DFT results

Task: estimate the PBEsol on HSE06 geometries result for La on Hf's site next to Nb on Hf's site in monoclinic HfO2 (P21/c) (charge +2, spin 1, about C1 symmetry, nucleus: O with 3 Hf at 2.13 to 2.29 Å and 1 O at 2.36 Å, with the most spin).
Answer: isotropic hyperfine parameter a for ¹⁷O -9.56 MHz, uniaxial hyperfine constant b of the oxygen-17 nucleus (A∥ = a + 2b) -36.6 MHz, e²qQ/h for ¹⁷O -7.71 MHz and integrated spin magnetization in the atom's Voronoi volume 0.499 electrons

Q: What does PBEsol on HSE06 geometries give for a La atom occupying a Hf lattice site paired with a N atom occupying an O lattice site in ordered Hf0.5Zr0.5O2 (Pc, no. 7) (polar orthorhombic phase, Hf and Zr in alternate (001) planes, charge +1, spin 1/2, on the O site with 2 Hf and 2 Zr at a mean 2.19 Å, about C1 symmetry, nucleus: O with 1 N at 1.36 Å, 1 Hf at 2.27 Å and 2 Zr at 2.35 to 2.38 Å, 1.36 Å from the atom with the most spin) (remark: this charge is never the stable one)?
A: The isotropic hyperfine parameter a for ¹⁷O is -10.2 MHz, the uniaxial hyperfine constant b of the oxygen-17 nucleus (A∥ = a + 2b) is -38.1 MHz, the e²qQ/h for ¹⁷O is -10.2 MHz and the integrated spin magnetization in the atom's Voronoi volume is 0.228 electrons.

Q: What does PBEsol on HSE06 geometries give for Mn on Ti's site in anatase TiO2 (I41/amd) (charge -2, spin 5/2, about D2d symmetry, nucleus: O with 2 Ti at 1.86 to 1.87 Å and 1 Mn at 2.19 Å, 2.19 Å from the atom with the most spin, mean of 2 alike)?
A: The isotropic hyperfine parameter a for ¹⁷O is -7.26 MHz, the uniaxial hyperfine constant b of the oxygen-17 nucleus (A∥ = a + 2b) is -1.08 MHz and the integrated spin magnetization in the atom's Voronoi volume is 0.057 electrons.

Q: What does HSE06 give for a Mg atom occupying an Al lattice site paired with a Zr atom occupying an Al lattice site in sapphire (Al2O3) (charge -1, spin 1/2, about C1 symmetry, nucleus: O with 3 Al at 1.82 to 1.94 Å and 1 Zr at 2.09 Å, 2.09 Å from the atom with the most spin)?
A: The isotropic hyperfine parameter a for ¹⁷O is 1.43 MHz, the uniaxial hyperfine constant b of the oxygen-17 nucleus (A∥ = a + 2b) is -5.14 MHz, the e²qQ/h for ¹⁷O is -2.71 MHz, the EFG asymmetry parameter η is 0.83, the integrated spin magnetization in the atom's Voronoi volume is 0.062 electrons and the PAW-sphere p spin population of the atom is 0.012 electrons.

Q: What does DD-PBE0 on HSE06 geometries give for a Cr atom occupying a Ge lattice site in rutile GeO2 (charge +1, spin 1/2, about D2h symmetry, nucleus: O with 3 Ge at 1.88 to 1.90 Å, 3.44 Å from the atom with the most spin, mean of 4 alike)?
A: The isotropic hyperfine parameter a for ¹⁷O is -2.47 MHz, the uniaxial hyperfine constant b of the oxygen-17 nucleus (A∥ = a + 2b) is -0.71 MHz, the e²qQ/h for ¹⁷O is 8.06 MHz and the integrated spin magnetization in the atom's Voronoi volume is 0.001 electrons.

Q: What does DD-PBE0 on HSE06 geometries give for a P atom occupying a Si lattice site paired with a Ti atom occupying a Hf lattice site in hafnon (HfSiO4) (charge 0, spin 1/2, about C2v symmetry, nucleus: O with 1 P at 1.52 Å, 1 Hf at 2.16 Å and 1 Ti at 2.62 Å, 2.62 Å from the atom with the most spin, mean of 2 alike)?
A: The isotropic hyperfine parameter a for ¹⁷O is -12.2 MHz, the uniaxial hyperfine constant b of the oxygen-17 nucleus (A∥ = a + 2b) is -1.35 MHz, the e²qQ/h for ¹⁷O is -5.97 MHz and the integrated spin magnetization in the atom's Voronoi volume is 0.010 electrons.

Q: What does PBEsol on HSE06 geometries give for a Rh atom occupying a Zr lattice site in monoclinic ZrO2 (charge -2, spin 1/2, about C1 symmetry, nucleus: O with 3 Zr at 2.04 to 2.20 Å, 4.63 Å from the atom with the most spin) (remark: this charge is never the stable one)?
A: The isotropic hyperfine parameter a for ¹⁷O is -1.50 MHz, the uniaxial hyperfine constant b of the oxygen-17 nucleus (A∥ = a + 2b) is -0.94 MHz and the integrated spin magnetization in the atom's Voronoi volume is 0.006 electrons.

Q: What does PBEsol on HSE06 geometries give for F on O's site next to Y on Zr's site in ZrSiO4 (I41/amd) (charge +1, spin 1/2, about C1 symmetry, nucleus: O with 1 Si at 1.66 Å and 2 Zr at 2.23 to 2.28 Å, 2.44 Å from the atom with the most spin)?
A: The isotropic hyperfine parameter a for ¹⁷O is -20.0 MHz, the uniaxial hyperfine constant b of the oxygen-17 nucleus (A∥ = a + 2b) is -35.2 MHz and the integrated spin magnetization in the atom's Voronoi volume is 0.226 electrons.

Task: estimate the r²SCAN on HSE06 geometries result for F on O's site next to Zr on Si's site in alpha-quartz SiO2 (P3221) (charge 0, spin 1/2, about C1 symmetry, nucleus: O with 2 Si at 1.62 Å, 3.36 Å from the atom with the most spin) (remark: this charge is never the stable one; in a test radical the isotropic part was over 25% off the all-electron value).
Answer: isotropic hyperfine parameter a for ¹⁷O -113 MHz and uniaxial hyperfine constant b of the oxygen-17 nucleus (A∥ = a + 2b) -5.07 MHz

Q: What does HSE06 give for a Ti atom occupying a Mg lattice site paired with a Mg-site vacancy in rock salt MgO (charge +1, spin 1/2, about Cs symmetry, nucleus: O with 6 Mg at 2.08 to 2.14 Å, 2.93 Å from the atom with the most spin) (remark: HSE06, which gave the structure, may spread the hole too far)?
A: The isotropic hyperfine parameter a for ¹⁷O is -2.84 MHz, the uniaxial hyperfine constant b of the oxygen-17 nucleus (A∥ = a + 2b) is -6.23 MHz, the e²qQ/h for ¹⁷O is -0.87 MHz, the EFG asymmetry parameter η is 0.49, the integrated spin magnetization in the atom's Voronoi volume is 0.035 electrons and the site-projected net spin of s character (PAW sphere) is 0.001 electrons.

Task: estimate the r²SCAN on HSE06 geometries result for Ti on La's site in hexagonal La2O3 (P-3m1) (charge 0, spin 1/2, about Cs symmetry, nucleus: O with 1 Ti at 1.98 Å and 3 La at 2.36 to 2.37 Å, 1.98 Å from the atom with the most spin) (remark: in a test radical the isotropic part was over 25% off the all-electron value).
Answer: isotropic hyperfine parameter a for ¹⁷O -3.35 MHz and uniaxial hyperfine constant b of the oxygen-17 nucleus (A∥ = a + 2b) -6.30 MHz

Q: What does PBEsol on HSE06 geometries give for a Hf atom occupying an Y lattice site paired with a H interstitial in cubic Y2O3 (charge +1, spin 1/2, on the Y site with 6 O at a mean 2.28 Å, about C1 symmetry, nucleus: O with 4 Y at 2.26 to 2.33 Å and 1 H at 2.42 Å, 2.42 Å from the atom with the most spin) (remark: this charge is never the stable one)?
A: The isotropic hyperfine parameter a for ¹⁷O is -15.3 MHz, the uniaxial hyperfine constant b of the oxygen-17 nucleus (A∥ = a + 2b) is -14.3 MHz, the e²qQ/h for ¹⁷O is -1.28 MHz and the integrated spin magnetization in the atom's Voronoi volume is 0.091 electrons.